Calculated properties

| Crystal | System | Theory | Minimum Hirshfeld atomic charge q(O) [e] | max. Hirshfeld charge on one O atom [e] | Minimum Hirshfeld spin population on any O atom | Maximum Hirshfeld spin population on a single O atom |
|---|---|---|---|---|---|---|
| gaseous O3⁻ | doublet, anion of: ozone | ωB97X-D3(BJ) | -0.47 | -0.06 | 0.30 | 0.41 |